With hybrid DFT (HSE06), we obtain for an iridium substitutional on aluminum in α-Al2O3 (space group #167) (charge +2, spin 1, about C1 symmetry, nucleus: O with 1 Ir at 1.87 Å and 3 Al at 1.92 to 2.12 Å, 1.87 Å from the atom with the most spin) a smallest-magnitude principal value of the ¹⁷O hyperfine tensor of 11.7 MHz, a ¹⁷O HFC principal value Aii (second largest in magnitude) of -14.4 MHz, a ¹⁷O HFC principal value Aii (greatest in magnitude) of -28.7 MHz and a core-polarisation term of the isotropic ¹⁷O HFCC of 17.3 MHz.
Calculations on the tungsten–strontium complex (W(Hf)–Sr(Hf)) in monoclinic HfO2 (charge -2, spin 1, about C1 symmetry, nucleus: O with 1 W at 1.97 Å, 1 Hf at 2.00 Å and 1 Sr at 2.43 Å, 1.97 Å from the atom with the most spin) with hybrid DFT (HSE06) yield a smallest-magnitude principal value of the ¹⁷O hyperfine tensor of 1.83 MHz, a ¹⁷O HFC principal value Aii (second largest in magnitude) of -4.64 MHz, a ¹⁷O HFC principal value Aii (greatest in magnitude) of 5.68 MHz and a core-polarisation term of the isotropic ¹⁷O HFCC of 1.88 MHz.
Calculations on Si on La's site next to Zr on La's site in hexagonal La2O3 (space group P-3m1) (charge +1, spin 1/2, about Cs symmetry, nucleus: O with 1 Si at 1.65 Å, 1 Zr at 2.45 Å and 2 La at 2.62 Å, 2.45 Å from the atom with the most spin) with hybrid DFT (HSE06) (remark: this charge is never the stable one) yield a smallest-magnitude principal value of the ¹⁷O hyperfine tensor of -15.9 MHz, a ¹⁷O HFC principal value Aii (second largest in magnitude) of -16.0 MHz, a ¹⁷O HFC principal value Aii (greatest in magnitude) of -19.2 MHz and a core-polarisation term of the isotropic ¹⁷O HFCC of 0.08 MHz.
Calculations on the germanium–iron complex (Ge(Ga)–Fe(Ga)) in β-Ga2O3 (charge +1, spin 5/2, on the Ga site with 4 O at a mean 1.84 Å and the Ga site with 6 O at a mean 2.00 Å, about C1 symmetry, nucleus: O with 3 Ga at 1.87 to 2.09 Å and 1 Fe at 2.05 Å, 2.05 Å from the atom with the most spin) with hybrid DFT (HSE06) yield a smallest-magnitude principal value of the ¹⁷O hyperfine tensor of -6.96 MHz, a ¹⁷O HFC principal value Aii (second largest in magnitude) of -7.25 MHz, a ¹⁷O HFC principal value Aii (greatest in magnitude) of -15.7 MHz and a core-polarisation term of the isotropic ¹⁷O HFCC of 2.32 MHz.
Calculations on Si on Ge's site next to a vacancy of O in rutile GeO2 (space group P42/mnm) (charge +1, spin 1/2, about C2v symmetry, nucleus: O with 3 Ge at 1.87 to 1.93 Å, 1.87 Å from the atom with the most spin) with hybrid DFT (HSE06) (remark: this charge is never the stable one) yield a smallest-magnitude principal value of the ¹⁷O hyperfine tensor of -146 MHz, a ¹⁷O HFC principal value Aii (second largest in magnitude) of -149 MHz, a ¹⁷O HFC principal value Aii (greatest in magnitude) of -195 MHz and a core-polarisation term of the isotropic ¹⁷O HFCC of 9.26 MHz.
With hybrid DFT (HSE06), we obtain for the silicon–carbon complex (Si(Hf)–C(O)) in ordered Hf0.5Zr0.5O2 (space group #7) (polar orthorhombic phase, Hf and Zr in alternate (001) planes, charge -1, spin 1/2, on the O site with 2 Hf and 2 Zr at a mean 2.19 Å, about C1 symmetry, nucleus: O with 2 Zr at 2.03 to 2.12 Å and 1 Hf at 2.04 Å, 2.48 Å from the atom with the most spin) (remark: this charge is never the stable one) a smallest-magnitude principal value of the ¹⁷O hyperfine tensor of -32.3 MHz, a ¹⁷O HFC principal value Aii (second largest in magnitude) of -32.5 MHz, a ¹⁷O HFC principal value Aii (greatest in magnitude) of -61.6 MHz and a core-polarisation term of the isotropic ¹⁷O HFCC of 7.47 MHz.
With hybrid DFT (HSE06), we obtain for an iridium substitutional on indium in bixbyite In2O3 (charge +2, spin 1, on the In site with 6 O at a mean 2.18 Å, about Ci symmetry, nucleus: O with 1 Ir at 1.91 Å and 3 In at 2.27 to 2.40 Å, 1.91 Å from the atom with the most spin, mean of 2 alike) a smallest-magnitude principal value of the ¹⁷O hyperfine tensor of 10.4 MHz, a ¹⁷O HFC principal value Aii (second largest in magnitude) of -15.3 MHz, a ¹⁷O HFC principal value Aii (greatest in magnitude) of -22.4 MHz and a core-polarisation term of the isotropic ¹⁷O HFCC of 15.0 MHz.
Calculations on Si on Hf's site next to Ti on Hf's site in HfSiO4 (space group I41/amd) (charge +1, spin 1/2, about C1 symmetry, nucleus: O with 1 Si at 1.68 Å and 1 Hf at 2.16 Å, with the most spin) with hybrid DFT (HSE06) yield a smallest-magnitude principal value of the ¹⁷O hyperfine tensor of 67.6 MHz, a ¹⁷O HFC principal value Aii (second largest in magnitude) of 68.6 MHz, a ¹⁷O HFC principal value Aii (greatest in magnitude) of -291 MHz and a core-polarisation term of the isotropic ¹⁷O HFCC of 101 MHz.
Calculations on a chromium substitutional on magnesium in cubic MgO (space group #225) (charge 0, spin 2, about D4h symmetry, nucleus: O with 1 Cr at 2.07 Å and 5 Mg at 2.12 to 2.13 Å, 2.07 Å from the atom with the most spin, mean of 2 alike) with hybrid DFT (HSE06) yield a smallest-magnitude principal value of the ¹⁷O hyperfine tensor of 0.52 MHz, a ¹⁷O HFC principal value Aii (second largest in magnitude) of 0.52 MHz, a ¹⁷O HFC principal value Aii (greatest in magnitude) of 2.89 MHz and a core-polarisation term of the isotropic ¹⁷O HFCC of 0.32 MHz.
With hybrid DFT (HSE06), we obtain for an iridium substitutional on titanium in rutile O2Ti (charge +1, spin 1, about D2h symmetry, nucleus: O with 1 Ir at 1.97 Å and 2 Ti at 1.97 to 1.99 Å, 1.97 Å from the atom with the most spin, mean of 4 alike) a smallest-magnitude principal value of the ¹⁷O hyperfine tensor of 3.50 MHz, a ¹⁷O HFC principal value Aii (second largest in magnitude) of 4.51 MHz, a ¹⁷O HFC principal value Aii (greatest in magnitude) of -19.8 MHz and a core-polarisation term of the isotropic ¹⁷O HFCC of 5.85 MHz.
With hybrid DFT (HSE06), we obtain for Zr on Si's site next to interstitial Cu in alpha-quartz SiO2 (space group P3221) (charge 0, spin 1/2, about C1 symmetry, nucleus: O with 1 Si at 1.59 Å and 1 Zr at 1.99 Å, 2.69 Å from the atom with the most spin) (remark: this charge is never the stable one) a smallest-magnitude principal value of the ¹⁷O hyperfine tensor of -14.7 MHz, a ¹⁷O HFC principal value Aii (second largest in magnitude) of -15.3 MHz, a ¹⁷O HFC principal value Aii (greatest in magnitude) of -53.0 MHz and a core-polarisation term of the isotropic ¹⁷O HFCC of 9.86 MHz.
With hybrid DFT (HSE06), we obtain for the sodium–silver complex (Na(Zn)–Ag(Zn)) in wurtzite OZn (space group #186) (charge -1, spin 1/2, about Cs symmetry, nucleus: O with 3 Zn at 1.93 to 1.97 Å and 1 Ag at 2.12 Å, 2.12 Å from the atom with the most spin) (remark: sensitive to the k-mesh) a smallest-magnitude principal value of the ¹⁷O hyperfine tensor of 2.06 MHz, a ¹⁷O HFC principal value Aii (second largest in magnitude) of 2.89 MHz, a ¹⁷O HFC principal value Aii (greatest in magnitude) of -34.5 MHz and a core-polarisation term of the isotropic ¹⁷O HFCC of 9.82 MHz.